Calculated properties

PBEsol on r2SCAN+rVV10 geometries predicts that a free-standing ZrO2 slab (parent phase: polar orthorhombic Pca21, orientation: (011), cation layers: 8) (polar axis [001], H2O-covered surfaces (4 H2O/38 Å² each)) (remark: not checked against measurements; includes the effect of the field from its faces' net charge) has a surface excess energy per unit area relative to the parent crystal and gaseous H2O at 0 K, averaged over both sides of -0.432 J m-2 and a relative energy ΔE taking the bulk m-phase (P21/c) and isolated H2O at 0 K as zero of -75.4 meV per cation.